{"formula": "hydroxylated α-cristobalite SiO2(101) (single silanols, 4.9 OH/nm²)", "case": "band of the O-H stretch of hydrogen-bonded OH bonded to Mo (one mode per cell) at the reacting site after the step O-MoCl4* + H2O → O-MoCl3(OH)* + HCl (earlier: MoCl5 binds at O-H and loses Cl as HCl), 1.6 nm² surface cell", "xc": "r²SCAN+rVV10", "remark": "such values missed their lab check in r2SCAN+rVV10; the product may have lower forms; rough for a hydrogen-bonded group", "anharmonic frequency (Morse estimate) [cm^-1]": 2754}
{"formula": "(0001) surface of β-Si3N4 bearing 6.0 NH2 and 6.0 NH per square nanometer", "case": "band of the symmetric N-H stretch of weakly hydrogen-bonded NH2 bonded to Si (one mode per cell) at the reacting site after the step N-H* + SiMe2(NMe2)2 → N-SiMe2(NMe2)* + HNMe2, 1.5 nm² surface cell", "xc": "r²SCAN+rVV10", "remark": "such values missed their lab check in r2SCAN+rVV10; the product may have lower forms; rough for a hydrogen-bonded group", "anharmonic frequency (Morse estimate) [cm^-1]": 3297}